β-NaFeO2-type MgSiN$_{2}$, (1 0 0) slab, film 5.3 angstroms in thickness by LDA (remark: doubtful: it includes the strain energy of another functional's geometry) => specific surface energy 1.95 J/m²
anatase HfO2 (I41/amd), (110) surface, 7.1 Å film by r²SCAN+rVV10 (remark: doubtful: it includes the strain energy of another functional's geometry) => specific surface energy 2.13 J/m²
C11b WSi$_{2}$, (1 1 0) slab, film 6.9 angstroms in thickness by PBE => specific surface energy 2.26 J/m²
TaNb$_{3}$N$_{4}$ (No. 44), (1 0 0) slab, film 4.4 angstroms in thickness by SevenNet-0 (machine-learned potential) => specific surface energy 1.63 J/m²